LC-ωPBE-D3(BJ)/SMD//B3LYP-D4 gives aqueous H2O2/H3O⁺ oxidation of the Si-Ge bond in the SiGe model cluster SiH2(GeH3)-GeH3 (3 extra explicit H2O, preassociated etchant at 1 mol/L, concerted oxidation) (remark: this method missed its lab check; the change with temperature is unreliable; ωB97M-V's barriers for Ge and SiGe are far above those from measured etch rates) a log10 of the Eyring rate per bond in s⁻¹ (80 °C, 1 mol/L of preassociated etchant) of -10.6. optB88-vdW//rev-vdW-DF2 gives a layer of adsorbed C5H5 on a Rh(211) slab (surface cell area 1.07 nm²) (remark: not checked against measurements) a mean formation energy per adsorbate (0.9 per nm², against CH4(g) and H2(g)) of 3.55 eV, a mean formation energy per adsorbate (1.9 per nm², against CH4(g) and H2(g)) of 3.59 eV, a mean formation energy per adsorbate (2.8 per nm², against CH4(g) and H2(g)) of 3.83 eV and a mean formation energy per adsorbate (3.7 per nm², against CH4(g) and H2(g)) of 4.30 eV. LDA on r2SCAN+rVV10 geometries predicts that a shorted metal-ferroelectric-metal structure of Pca2_1 Hf0.5Zr0.5O2(001) with W(110) as top and bottom electrodes (ordered-alloy slab of 8 cation planes, bcc W strained to fit the slab, abrupt single-domain approximation, all terminating cations at the upper interface exchanged for La with 1/2 O taken out there for each, downward polarization with respect to cubic fluorite) (remark: not checked against measurements) has an out-of-plane electric field in the film (negative if it opposes the polarization) of -1.8 MV/cm. PBE0-D3(BJ)/SMD//B3LYP-D4 predicts that the aqueous Ge(SiH3)2F-SiH3 + F⁻ reaction (Ge–Si cleavage, SiGe cluster model) (reactants plus 3 explicit H2O, etchant conc. 1 M, direct non-adduct route) (remark: this method missed its lab check; the change with temperature is unreliable; ωB97M-V's barriers for Ge and SiGe are far above those from measured etch rates) has a log10 of the Eyring rate per bond in s⁻¹ (80 °C, 1 mol/L of etchant) of -11.2. r2SCAN+rVV10 gives the reaction SiH4(g) → SiH3* + H* (dissociative adsorption; SiH3 goes to the Al atom and H to the N atom) at two top atoms that surface each other across a trough (bare Al and bare N) on clean AlN(10-10) (1.23 nm² cell) (remark: not checked against measurements) an adsorption energy before reaction (negative if bound) of -0.55 eV and a reaction energy (from the separated reactants to the product) of -1.58 eV. r²SCAN predicts that an O atom (bonded to 2 In and 2 Zn at 2.02 to 2.14 Å) in amorphous mixed oxide of indium, gallium and zinc in the atomic proportions 4:2:3 (pristine structure from quench run 6) (remark: such values missed their lab check; a learned potential made the glass) has a quadrupole coupling C_Q of ¹⁷O of -2.74 MHz and a field-gradient asymmetry η of 0.75. r²SCAN predicts that wurtzite AlN with 16.7% Y on the cation sublattice ((0001)-oriented film at +2% epitaxial strain, biaxial, one Al40Y8N48 special quasirandom structure, uniform switching through the hexagonal layered (h-BN-type) phase) has a spontaneous polarization (half the charge switched along c) of 109.8 μC/cm². transition-state theory on optB88-vdW//r2SCAN+rVV10 gives the reaction O-H* + Zr(NMe2)4 → O-Zr(NMe2)3* + HNMe2 (Zr(NMe2)4 = tetrakis(dimethylamido)zirconium) at a full inhibitor layer of (dimethylamino)trimethylsilane (bound by SiMe3(NMe2) + H* → SiC3H9* + C2H7N; 2.8 per nm²), less one molecule per cell, on amorphous SiO2 with 4.1×10¹⁴ OH/cm² (in-plane cell area 1.45 nm², pressure of the gas 10 Pa) (remark: not checked against measurements; one patch of a glass that a learned potential made; the slab has a lower form; with estimated vibrations) a Arrhenius activation energy of desorption of the gaseous product (250 °C) of 0.80 eV and a log10 of the rate constant of desorption of the gaseous product in s⁻¹ (250 °C) of 9.7. optB88-vdW//rev-vdW-DF2 gives cyclo[C(CH2CH3)CH2CH2CH2CH] adsorbed on Si-terminated IrSi(011) (axes b < a < c) (remark: the same calculation in rev-vdW-DF2 missed its lab check on binding energies) a harmonic free energy of adsorption at 10 Pa (200 °C) of 0.13 eV, a harmonic free energy of adsorption at 10 Pa (300 °C) of 0.42 eV and a harmonic free energy of adsorption at 10 Pa (400 °C) of 0.71 eV. HISS predicts that a Ti dopant on a Hf site (TiHf) in baddeleyite-type HfO2 (net magnetization 1 μB (q = +1), 0 μB (q = 0)) (remark: from an extrapolated curve; such values missed their lab check) has a relaxation energy (charge +1, from the geometry of charge 0) of 1.42 eV and a Huang Rhys factor (charge +1, from the geometry of charge 0) of 38. r²SCAN predicts that an O atom (bonded to 1 In, 1 Ga and 1 Zn; 3.74 Å from the defect) (the lower in coupling of 2 such) at an O vacancy holding one H (charge +1; as H on metal; the missing O was bonded to 1 Ga and 2 Zn; nearest metals Ga at 1.9 Å, Zn at 2.1 Å, Zn at 2.2 Å, Zn at 3.0 Å and Ga at 3.0 Å) in low-density amorphous structure of InGaZnO4 at 5.24 grams per cubic centimetre (remark: such values missed their lab check; a learned potential made the glass; includes a lasting rearrangement of the glass) has a quadrupole coupling C_Q of ¹⁷O of 4.02 MHz and a field-gradient asymmetry η of 0.66. GGA-PBEsol predicts that the band of the Si-C stretch of CH bonded to C and Si (mixed with the motion of the slab's own bonds; 2 modes per cell) at the reacting site after the step C2H2(g) → C2H2* (at the two atoms of one dimer (bare Si and bare Si)) on otherwise H-covered Si(001)-2×1 (2.4 nm² cell) (remark: the product may have lower forms) has a harmonic wavenumber (intensity-weighted mean) of 694 cm-1. HSE06 ΔSCF gives a Si atom (bonded to 1 O at 1.88 Å and 3 Si at 2.33 to 2.37 Å; 2.5 Å from the defect's centre; 0.7 Å into the Si0.75Ge0.25 from the interface) at interstitial H (charge +1; 1.3 Å into the amorphous SiO2 from the interface) in a stack of SiO2/Si0.75Ge0.25(110) strained to Si (remark: atoms' shifts narrowly missed their lab check; one small model of the interface; the frozen core made Si's shifts 12% too large in test molecules) a core-level Si 2p binding-energy shift (relative to the mean line inside the Si0.75Ge0.25 without the defect) of 1.61 eV. HSE06 ΔSCF on r2SCAN+rVV10 geometries gives an O atom (in HO2; bonded to H and O, and to Zr of the surface; donating an H bond to O) of reacted H2O2 (split into HO2 (on Zr) and H (on O)) on hydroxylated monoclinic ZrO2(-111), with 4.5 bridging OH per nm² (coverage 0.75 per nm²) (remark: its lab check passed, but had no case like this; other products may be lower; less sure, as electrons probably drifted into a level that the hole pulls down) a core-level O 1s binding energy (from the vacuum level of the adsorbate-free surface, calibrated to one measured line) of 538.12 eV and a core-level O 1s binding-energy shift (relative to the substrate's own line) of 3.48 eV. r2SCAN+rVV10 predicts that w-ZnO(10-10) (wurtzite) following HF adsorption on the clean surface to θ = 1.5 nm⁻² (1.34 nm² surface cell) (remark: from a provisional projection) has a mean F-Zn ICOHP (added F bonded to 1 Zn) of -2.08 eV and a mean F-Zn bond order ICOBI (added F bonded to 1 Zn) of 0.25. r²SCAN predicts that Ru self-diffusion along the coincidence interface of Ru(0001) with Ta-terminated WC-type TaN(0001) (16:13 coincidence cell, rotation angle 13.9°, TaN strained by 2.2% and 2.2%) (remark: this method missed its lab check; an idealized interface) has an activation energy including any defect formation (along [2-1-10]) of 3.72 eV, an activation energy including any defect formation (along [01-10]) of 3.72 eV and an activation energy in the easiest direction minus the bulk's of -1.55 eV. LAK on r2SCAN geometries gives InAs (F-43m) with Sn on 1.56% of the In sites (2.8×10²⁰ cm⁻³) (periodic array of neutral dopants, at the undoped r2SCAN+rVV10 lattice, no spin-orbit coupling) (remark: the same calculation in HSE06 missed its lab check; the sampled k-points may miss some valleys) a rise of the absorption edge (undoped host with as many electrons in jellium) of 1.149 eV, an optical effective mass (undoped host with as many electrons in jellium) of 0.242 m_e and a unscreened plasma energy (undoped host with as many electrons in jellium) of 1.26 eV. r2SCAN+rVV10 gives an inhibitor layer of pyrrole (bound by pyrrole → C4H4N* + H*, opening a bond of the surface) on a-Si3N4 slab terminated by NH2 (4.3 nm⁻²) and NH (4.3 nm⁻²) (A = 1.16 nm², θ = 0.9 molecules nm⁻²) (remark: one patch of a glass that a learned potential made; sensitive to the site; the slab has a lower form; this layer may not form) a highest occupied level of the slab (relative to vacuum) of -5.07 eV and a lowest unoccupied level of the slab (relative to vacuum) of -0.99 eV. GGA-PBEsol predicts that cleavage through a sheet of Zn on Co sites in the (0001) plane of Co (P63/mmc) (4.78 Zn per nm² or 1 per 4 primitive cells of the plane, neutral cell, cut between atomic planes 1.98 Å apart, with Zn in the crystal before cleaving) has a Bader charge of Zn of 0.15 e, a shortest Zn-Co distance of 2.457 Å, a magnetic moment of Zn of 0.06 μB and an expansion normal to the sheet of 0.08 Å. DD-PBE0 predicts that the O-site N dopant in amorphous InGaZnO (In/Ga/Zn = 1/2/1) (O site with nearest neighbors before doping at 1.95 and 1.98 Å (Ga), 2.03 Å (Zn) and 2.16 Å (In), EC − EF = 0, energies referred to ½N2 and ½O2) (remark: a learned potential made the glass; not checked against measurements, and a related check on crystals missed; one site in one model) has a formation energy (charge +1) of 5.80 eV and a formation energy (charge -1) of 2.91 eV. rev-vdW-DF2 on r2SCAN+rVV10 geometries gives one Xe atom on free-standing pristine hexagonal bilayer SiO2 (remark: r2SCAN+rVV10 missed its lab check on the few such cases measured) an adsorption energy (in its physisorption well, negative if bound) of -0.146 eV and an energy relative to the free gas (in its well within the opening) of 0.95 eV. r²SCAN predicts that Na diffusion by exchange with a vacancy in cubic HfN (Fm-3m) (substituting for Hf, as a complex with a vacant Hf site) (remark: not checked against measurements) has a solute-vacancy binding energy (positive if they attract) of -0.02 eV. r2SCAN+rVV10//rev-vdW-DF2 gives the reaction MoHCp(CO)3(g) + 5 O2(g) → Mo(s) + 5 CO2(g) + 3 CO(g) + 3 H2(g) (remark: this method missed its lab check, putting depositions too far uphill) an electronic reaction energy of -16.91 eV, a reaction free energy with each gas at 1 bar (200 °C) of -20.36 eV, a reaction free energy with each gas at 1 bar (300 °C) of -20.99 eV and a reaction free energy with each gas at 1 bar (400 °C) of -21.62 eV. r2SCAN+rVV10 gives an O atom (bonded to H and C; donating an H bond to O) of intact adsorbed acetic acid on O-precovered Ru(0001) (0.25 ML, hcp sites, 2×2) (adsorbate coverage of 0.99 per nm²) a bond length O-H of 1.01 Å, a bond length O-C of 1.30 Å, a hydrogen-bond length from H to its acceptor (donated to O) of 1.59 Å and a height above the adsorbate-free surface's top heavy atom of 2.2 Å.